First-principles data

[LDA on r2SCAN+rVV10 geometries] freestanding anatase-phase (I41/amd) TiO₂ nanosheet with (101) faces and 6 cation layers, 2×1 cell, bare, doped with 1 Ge for Ti per 39 Å² cell, dopants in the outermost cation layer (remark: the same calculation in r2SCAN+rVV10 missed its lab check): Ge segregation energy relative to the film centre, negative when favourable = 0.079 eV per Ge
[r2SCAN on r2SCAN+rVV10 geometries] a free-standing (010) film of 6 cation layers cut from polar orthorhombic (Pca21) Hf0.5Zr0.5O2, polar axis c, Hf and Zr in alternate planes, 2×1 cell, bare, doped with 1 Ge for Hf per 53 Å² cell, dopants in the second cation layer (remark: the same calculation in r2SCAN+rVV10 missed its lab check): Ge segregation energy relative to the film centre, negative when favourable = -0.460 eV per Ge
[one-shot HSE06 on r2SCAN+rVV10 orbitals and geometries] free-standing (111) slab of monoclinic (P21/c) ZrO₂ with 6 cation layers, bare, doped with 1 Ge for Zr per 49 Å² cell, dopants in the outermost cation layer (remark: the same calculation in r2SCAN+rVV10 missed its lab check; includes a lasting rearrangement of the host): Ge segregation energy relative to the film centre, negative when favourable = -0.932 eV per Ge